{"compound": "Pd2S", "space_group": "P-43m, No. 215", "method": "r2SCAN+rVV10", "density ρ [g/cm3]": 8.08, "signed distance to the hull of all other phases (positive above) [meV per atom]": 66, "E_coh [eV/atom]": 4.27, "electronic density of states at the Fermi level N(E_F) [per eV per atom]": 0.54}
{"compound": "NiSe", "space_group": "P4/nmm", "method": "r2SCAN+rVV10", "density ρ [g/cm3]": 6.43, "E_coh [eV/atom]": 4.07, "electronic density of states at the Fermi level N(E_F) [per eV per atom]": 0.571, "experimental value": "NiSe (phase not stated): density 7.2 g/cm³ (300 K), cohesive energy 728 kJ/mol (heats of formation)"}
{"compound": "Co8Ge", "space_group": "R-3, No. 148", "method": "r²SCAN", "density ρ [g/cm3]": 8.93, "signed distance to the hull of all other phases (positive above) [meV per atom]": 33, "E_coh [eV/atom]": 4.62, "electronic density of states at the Fermi level N(E_F) [per eV per atom]": 0.88}
{"compound": "Lu3CuO5", "space_group": "P-6m2, No. 187", "method": "r²SCAN", "density ρ [g/cm3]": 8.51, "signed distance to the hull of all other phases (positive above) [meV per atom]": 96, "E_coh [eV/atom]": 6.66}
{"compound": "Mn3RuN", "space_group": "P-4m2", "method": "PBEsol", "density ρ [g/cm3]": 8.76, "signed distance to the hull of all other phases (positive above) [meV per atom]": 98, "electronic density of states at the Fermi level N(E_F) [per eV per atom]": 0.91}
{"compound": "Li2Se", "space_group": "I4_1md, No. 109", "method": "r²SCAN", "density ρ [g/cm3]": 2.77, "signed distance to the hull of all other phases (positive above) [meV per atom]": 183, "E_coh [eV/atom]": 3.14, "experimental value": "Li2Se (Fm-3m): density 2.91 g/cm³, cohesive energy 224 kcal/mol (298 K)"}
{"compound": "K2O", "space_group": "P6_3/mmc, No. 194", "method": "r²SCAN", "density ρ [g/cm3]": 2.70, "signed distance to the hull of all other phases (positive above) [meV per atom]": 113, "E_coh [eV/atom]": 2.57, "experimental value": "K2O (Fm-3m): cohesive energy 2.72 eV per atom (heats of formation); K2O (cubic, Fm-3m): density 2.32 g/cm³ (293 K, listed as specific gravity)"}
{"compound": "MgBeTe2", "space_group": "Pna2_1, No. 33", "method": "r2SCAN+rVV10", "density ρ [g/cm3]": 4.36, "signed distance to the hull of all other phases (positive above) [meV per atom]": 37, "E_coh [eV/atom]": 3.39}
{"compound": "Sn2Nb2O5", "space_group": "P-1, No. 2", "method": "r2SCAN+rVV10", "density ρ [g/cm3]": 5.69, "signed distance to the hull of all other phases (positive above) [meV per atom]": 63, "E_coh [eV/atom]": 6.08, "electronic density of states at the Fermi level N(E_F) [per eV per atom]": 0.06}
{"compound": "Cs3NaAu4", "space_group": "I-43m", "method": "r²SCAN", "density ρ [g/cm3]": 6.81, "signed distance to the hull of all other phases (positive above) [meV per atom]": 110, "E_coh [eV/atom]": 2.35}
{"compound": "Ti5C2S", "space_group": "P2_1/c, No. 14", "method": "r²SCAN", "density ρ [g/cm3]": 4.68, "signed distance to the hull of all other phases (positive above) [meV per atom]": 66, "E_coh [eV/atom]": 6.15, "electronic density of states at the Fermi level N(E_F) [per eV per atom]": 0.60}
{"compound": "Fe2SnGe", "space_group": "P-3m1", "method": "r²SCAN", "density ρ [g/cm3]": 6.59, "signed distance to the hull of all other phases (positive above) [meV per atom]": 67, "E_coh [eV/atom]": 4.10, "electronic density of states at the Fermi level N(E_F) [per eV per atom]": 0.40}
{"compound": "MgNiSi2O6", "space_group": "P2_1/c, No. 14", "method": "r2SCAN+U", "density ρ [g/cm3]": 3.78, "signed distance to the hull of all other phases (positive above) [meV per atom]": 10}
{"compound": "Na9Li4Fe3Zr3Ti5O27", "space_group": "P1, No. 1", "method": "r²SCAN", "density ρ [g/cm3]": 3.93, "signed distance to the hull of all other phases (positive above) [meV per atom]": 69, "E_coh [eV/atom]": 5.52}
{"compound": "PbSnSe3", "space_group": "Pnma, No. 62", "method": "r2SCAN+rVV10", "density ρ [g/cm3]": 7.09, "signed distance to the hull of all other phases (positive above) [meV per atom]": 110, "E_coh [eV/atom]": 3.36}
{"compound": "Zn4TiO5", "space_group": "P-6m2, No. 187", "method": "r2SCAN+U", "density ρ [g/cm3]": 5.27, "signed distance to the hull of all other phases (positive above) [meV per atom]": 193, "electronic density of states at the Fermi level N(E_F) [per eV per atom]": 0.21}
{"compound": "AgTaSb2Te6", "space_group": "P2_1/m, No. 11", "method": "r2SCAN+rVV10", "density ρ [g/cm3]": 7.25, "signed distance to the hull of all other phases (positive above) [meV per atom]": 111, "E_coh [eV/atom]": 3.31, "electronic density of states at the Fermi level N(E_F) [per eV per atom]": 0.34}
{"compound": "Cr2GeTe3", "space_group": "P6_3/mmc, No. 194", "method": "r2SCAN+rVV10", "density ρ [g/cm3]": 6.42, "signed distance to the hull of all other phases (positive above) [meV per atom]": 151, "E_coh [eV/atom]": 3.41, "electronic density of states at the Fermi level N(E_F) [per eV per atom]": 0.27}
{"compound": "LaCr3As3", "space_group": "Pnma, No. 62", "method": "r2SCAN+rVV10", "density ρ [g/cm3]": 6.33, "signed distance to the hull of all other phases (positive above) [meV per atom]": 111, "E_coh [eV/atom]": 4.17, "electronic density of states at the Fermi level N(E_F) [per eV per atom]": 0.35}
{"compound": "Y2Mg4C3Se", "space_group": "P2/c, No. 13", "method": "r²SCAN", "density ρ [g/cm3]": 3.49, "signed distance to the hull of all other phases (positive above) [meV per atom]": 86, "E_coh [eV/atom]": 4.53, "electronic density of states at the Fermi level N(E_F) [per eV per atom]": 0.31}
{"compound": "α-Al2S3", "space_group": "P61", "method": "r²SCAN", "density ρ [g/cm3]": 2.28, "signed distance to the hull of all other phases (positive above) [meV per atom]": -67, "E_coh [eV/atom]": 4.45, "experimental value": "density 2.37 g/cm³, cohesive energy 4.59 eV per atom (heats of formation)"}
{"compound": "VCr2C2", "space_group": "Cmcm, No. 63", "method": "r²SCAN", "density ρ [g/cm3]": 6.18, "signed distance to the hull of all other phases (positive above) [meV per atom]": 79, "electronic density of states at the Fermi level N(E_F) [per eV per atom]": 0.60}
{"compound": "GaC3N5", "space_group": "Pm, No. 6", "method": "r2SCAN+rVV10", "density ρ [g/cm3]": 2.31, "signed distance to the hull of all other phases (positive above) [meV per atom]": 141, "E_coh [eV/atom]": 5.61, "electronic density of states at the Fermi level N(E_F) [per eV per atom]": 0.04}
{"compound": "Lu2BeO4", "space_group": "I4/mmm", "method": "r²SCAN", "density ρ [g/cm3]": 9.17, "signed distance to the hull of all other phases (positive above) [meV per atom]": 380, "E_coh [eV/atom]": 6.63}